Computed values

At the DD-PBE0 on HSE06 geometries level, the point defect Ni<sub>Ga</sub> in alpha-gallium(III) nitride (charge 0, spin 3/2, about C3v symmetry, nucleus: Ga with 4 N at 1.95 Å, 5.51 Å from the atom with the most spin, mean of 3 alike) (remark: the isotropic part lacks core polarization) shows a gallium-69 contact hyperfine constant of -0.96 MHz and a dipolar hyperfine coupling T(⁶⁹Ga) (A∥ = A<sub>iso</sub> + 2T) of 0.12 MHz.